DFT results

Compound & System & Functional & Remark & log10 of the probability of reaction per impinging gas molecule at 300 °C, provided the layer does not block it \\
\hline
reaction Ru(MeCp)2* → Ru(MeCp)* + (MeCp)* on Ru(0001) precovered with 10.1 H per nm² & lateral cell area: 1.59 nm² & harmonic transition-state theory on RPBE//rev-vdW-DF2 & the search may have missed a lower arrangement of the layer; DFT didn't follow the whole path; may be too fast, as any rise to the separated fragments isn't counted & -25.9 \\